Formula & Symmetry & System & Method & Remark & Result & experiment \\
\hline
hexagonal Ga1 La1 Ni1 & P63/mmc & - & PBEsol & - & density of states within about 0.2 eV of the Fermi level 0.896 states/eV per atom; elastic constant C11 100.4 GPa; elastic constant C12 112.5 GPa; elastic constant C13 67.27 GPa; elastic constant C33 64.92 GPa; elastic constant C44 8.39 GPa & - \\
tetragonal Au1 Hf1 Nb1 & P4/nmm & neutral hafnium-on-niobium antisite (Hf_Nb), 24-site supercell, all Δμ = 0 relative to the elemental phases & PBEsol & - & defect formation energy 0.2 eV & - \\
In3Ga2P2As3 & Cm & neutral P-on-As antisite (next to 3 Ga and 1 In), 30-atom cell, from the pure elements & rMS-RPBEl & doubtful: it includes the strain energy of another functional's geometry & defect formation energy 0.0 eV & - \\
Hf4NbZn5 & P4/mmm & - & BEEF-vdW & doubtful & density of states within about 0.2 eV of the Fermi level 0.522 states/eV per atom & - \\
tetragonal ordered Ga0.125Al0.875P & P-42m & neutral aluminum monovacancy (V_Al) (site 3 of 4), 64-atom simulation cell & HISS & - & calculated gap between filled and empty levels 1.367 eV; net spin moment of the cell 3 μB; largest spin moment on one atom 0.392 μB & - \\
GaAlBN3 & P21 & neutral Al vacancy, 36-atom cell & r²SCAN & - & net spin moment of the cell 3 μB; largest spin moment on one atom 0.520 μB & - \\
monoclinic Bi1 In1 Pd2 Sb1 & C2/m & - & LDA & - & density of states within about 0.4 eV of the Fermi level 0.368 states/eV per atom & - \\
cubic Fe1 Ga1 Rh1 Zr1 & F-43m & (110)-oriented surface, 6.5 Å thick film & PBEsol & doubtful & net moment 0.2 μB/atom & - \\
trigonal Bi1 Cd1 Sb1 & P3m1 & - & PBEsol & - & bulk modulus 47 GPa & - \\
orthorhombic Cu2 Sc2 Sn1 & Cmmm & - & TM & - & calculated band gap 0.0 eV & - \\
Cu2 P1 & - & thin (111)-oriented layer, approximately 12 Å thick, with Au on the outermost Cu sites & HLE17 & doubtful & work function 5.3 eV & - \\
GdB2 & P6/mmm & (11-20) surface, 6.5 Å film & HSE06 & - & work function 2.5 eV & - \\
HgZn4S3Se2 & Imm2 & - & HSE06 & - & calculated widest gap near the Fermi level 2.032 eV; calculated gap between filled and empty levels 2.032 eV & - \\
tetragonal Au8 Ba1 Ni4 & I4/mmm & neutral nickel-on-gold antisite (Ni_Au) (10-fold site), 26-site supercell, all Δμ = 0 relative to the elemental phases & HSE06 & doubtful: it includes the strain energy of another functional's geometry & defect formation energy 0.8 eV & - \\
fluorite calcium difluoride & - & palladium atom occupying a calcium lattice site (Pd_Ca), substitution level 1/8 & HSE06 & doubtful & calculated widest gap near the Fermi level 3.859 eV & undoped CaF2 (fluorite, Fm-3m): band gap = 12.11 eV (298 K) \\
CaCuBi & Pnma & (010) surface, 9.2 Å film & HSE06 & doubtful: it includes the strain energy of another functional's geometry & surface energy 0.7 J/m2 & - \\
tetragonal ordered AuBr0.5I0.5 & P42cm & 2D sheet, 1L & TASK & - & hole mass (harmonic mean over directions) 0.486 m_e & - \\
LiBi3O4At2 & Amm2 & - & r2SCAN+D3(BJ) & - & mean electron mass 0.42 m_e & - \\
NbRhCoGa & F-43m & (110) surface, 8.6 Å film & PBEsol & - & net moment 0.0 μB/atom & - \\
orthorhombic N4 V1 W3 & Pmm2 & bismuth atom occupying a tungsten lattice site (Bi_W) (site 1 of 3), substitution level 1/12 & PBEsol+DMFT & - & largest lasting moment of a d shell in the paramagnet 0.223 μB; largest instantaneous moment of a d shell 1.743 μB & - \\
rhombohedral Ag2 Cu4 Ni1 & R3m & (11-20)-oriented surface, 6.6 Å thick film & WC & - & work function 4.2 eV & - \\
Sc13Ag13S2O24 & P-1 & close pair & RS-DDH & - & calculated widest gap near the Fermi level 3.662 eV; calculated gap between filled and empty levels 3.662 eV & - \\
orthorhombic Br1 F4 I3 Rb4 & Amm2 & - & SevenNet-l3i5 (machine-learned potential) & - & energy of formation -1.9 eV/atom & - \\
hexagonal Mg6 Y2 Zr1 & P6/mmm & neutral zirconium-on-yttrium antisite (Zr_Y), 27-atom simulation cell & PBEsol & - & density of states within about 0.4 eV of the Fermi level 0.869 states/eV per atom & - \\
tetragonal ordered AlP0.8Sb0.2 & I-4 & neutral antimony monovacancy (V_Sb), 40-site supercell, all Δμ = 0 relative to the elemental phases & PET-OMat-S+D3(BJ) (machine-learned potential) & - & defect formation energy 3.3 eV & - \\
trigonal Ba3 O9 Sc2 Ta1 & P-3m1 & neutral scandium-on-barium antisite (Sc_Ba) (site 1 of 2), 30-atom simulation cell & r2SCAN+SOC & - & density of states within about 0.4 eV of the Fermi level 0.428 states/eV per atom & - \\
monoclinic Fe4 Ni1 Pd2 Pt2 & C2/m & (100)-oriented surface, 5.4 Å thick film & r²SCAN & - & calculated band gap 0.0 eV & - \\
VNbO4 & Pmma & - & PBEsol & without LO-TO splitting & top optical phonon 791 cm-1 & - \\
trigonal ordered CuIn0.75Al0.25O2 & P-3m1 & neutral indium monovacancy (V_In) (site 2 of 2), 48-site supercell, all Δμ = 0 relative to the elemental phases & PBEsol & - & defect formation energy 5.9 eV & - \\
tetragonal In9 Mg2 Sn1 & P4/mmm & copper atom occupying a magnesium lattice site (Cu_Mg), substitution level 1/4 & HSE06 & - & density of states within about 0.4 eV of the Fermi level 0.389 states/eV per atom & - \\
tetragonal Al4 Au3 Ca2 In1 & P-4m2 & neutral gold monovacancy (V_Au) (4-fold site), 30-site supercell, all Δμ = 0 relative to the elemental phases & optB88-vdW & doubtful: it includes the strain energy of another functional's geometry & defect formation energy 1.7 eV & - \\
monoclinic ordered FeCoSi0.75Ge0.25 & Pm & - & r²SCAN & - & mean distance from Si to its 10 nearest neighbours 2.466 Å; mean distance from Ge to its 10 nearest neighbours 2.492 Å & - \\